hydroxylated (-111) surface of monoclinic HfO2 with 2.3 terminal and 2.3 bridging OH groups per nm², adsorbed product of the step O-H* + O-AlMe(OiPr)* → (O)2Al(OiPr)* + CH4 (earlier: AlMe2(OiPr) monomer binds at O-H and loses Me as CH4), adsorbed at an areal density of 0.76/nm² | r2SCAN on r2SCAN+rVV10 geometries (remark: the product may have lower forms) | vacuum level with the adsorbate relative to that of the adsorbate-free surface -0.23 eV
Ta2O5 (amorphous, 4.7 surface OH per nm²), reacted SiMe3(NMe2) (turned into C5H16NSi (with H from the slab, with no bond to the surface)), adsorbed at an areal density of 0.79/nm² | r2SCAN on r2SCAN+rVV10 geometries (remark: one small patch, and a learned potential made the glass; the surface is metastable, as it has a lower form; other products may be lower) | vacuum level with the adsorbate relative to that of the adsorbate-free surface -0.81 eV
clean (11-20) surface of the 4H polytype of SiC, intact adsorbed aniline, adsorbed at an areal density of 0.93/nm² | r2SCAN on r2SCAN+rVV10 geometries | vacuum level with the adsorbate relative to that of the adsorbate-free surface -1.16 eV
hydroxylated (0001) surface of hexagonal La2O3 with 10.0 OH groups per nm², adsorbed product of the step O-H* + Zr(NEtMe)4 → O-Zr(NEtMe)3* + HNEtMe, adsorbed at an areal density of 0.83/nm² | r2SCAN on r2SCAN+rVV10 geometries (remark: one of several forms of this termination; the surface is metastable, as it has a lower form; the product may have lower forms) | vacuum level with the adsorbate relative to that of the adsorbate-free surface 0.52 eV
Si(111), with one CH3 on each top Si atom, reacted N2O (turned into CH3N2O (with CH3 from the slab, on Si)), coverage 0.87 per nm² | r2SCAN on r2SCAN+rVV10 geometries (remark: other products may be lower) | vacuum level with the adsorbate relative to that of the adsorbate-free surface -0.01 eV
a-Si3N4 with 4.3 F/nm² and 4.3 NH/nm², reacted HBr (split into Br (with no bond to the surface) and H (on N)), adsorbed at an areal density of 0.86/nm² | r2SCAN on r2SCAN+rVV10 geometries (remark: one small patch, and a learned potential made the glass; the surface is metastable, as it has a lower form; other products may be lower) | vacuum level with the adsorbate relative to that of the adsorbate-free surface 1.26 eV
(001)-oriented anatase TiO2 after surface hydroxylation (4.7 × 10¹⁴ terminal OH groups/cm²), intact adsorbed aniline, adsorbed at an areal density of 0.78/nm² | r2SCAN on r2SCAN+rVV10 geometries (remark: the real surface's full reconstruction is left out) | vacuum level with the adsorbate relative to that of the adsorbate-free surface -0.55 eV
bare α-Al2O3(0001), intact adsorbed HI, coverage 0.73 per nm² | r2SCAN on r2SCAN+rVV10 geometries (remark: at best metastable, as a reacted form is lower) | vacuum level with the adsorbate relative to that of the adsorbate-free surface -0.52 eV